First-principles data

## orthorhombic NiPS (space group Pca2_1, No. 29)
DFT-r2SCAN results
electronic density of states at the Fermi level N(E_F): 0.32 per eV per atom

## orthorhombic PtErSi (space group Pnma, No. 62)
DFT-r2SCAN results
electronic density of states at the Fermi level N(E_F): 0.39 per eV per atom

## orthorhombic Ga5Ru6Fe (space group Cmmm, No. 65)
DFT-r2SCAN results
electronic density of states at the Fermi level N(E_F): 0.79 per eV per atom

## cubic RuMn2 (space group Fd-3m, No. 227)
DFT-r2SCAN results
electronic density of states at the Fermi level N(E_F): 1.08 per eV per atom

## hexagonal TiSm3Sb5 (space group P6_3/mcm, No. 193)
r2SCAN+rVV10 results
electronic density of states at the Fermi level N(E_F): 0.35 per eV per atom

## tetragonal Ga16Rh3Y4 (space group P4/mmm, No. 123)
DFT-r2SCAN results
electronic density of states at the Fermi level N(E_F): 0.16 per eV per atom

## hexagonal PdNdAs (space group P6_3/mmc, No. 194)
DFT-r2SCAN results
electronic density of states at the Fermi level N(E_F): 0.28 per eV per atom

## Ti2CrRu (space group P4/mmm)
DFT-r2SCAN results
electronic density of states at the Fermi level N(E_F): 0.81 per eV per atom